* a-BN with sp² hybridization, reaction B-N + HBr → B-Br + H-N of one molecule with one B-N bond, at one 1.44 Å B–N bond chosen for a low-energy transition state, attacked B bonded to 3 N, leaving N bonded to 3 B at 106° and 112° to that bond, before the molecule arrives: r²SCAN+rVV10 (remark: the glass is a bond-switching model) net charge on the attacked B by Bader partitioning 2.26 e, atoms-in-molecules (AIM) net charge of the leaving nitrogen -2.25 e